According to HSEsol, the (110) surface of Fe4Pt3Ni (space group P4/mmm) (9.4 Å film) has a magnetization M of 1.9 μB per atom. At the r2SCAN+rVV10 level, the (101̄0) surface of Zr₂Fe₃Si (zirconium iron silicide) (space group P6₃/mmc) (8.5 Å film) shows a magnetization M of 0.9 μB per atom. At the optB88-vdW level, the (100) surface of FeIr2Rh (space group I-4m2) (7.5 Å film) shows a magnetization M of 0.8 μB per atom. According to HSE06 hybrid DFT, LuScMn₂Ru₂Si₄ (space group C222) has a magnetization M of 0.6 μB per atom.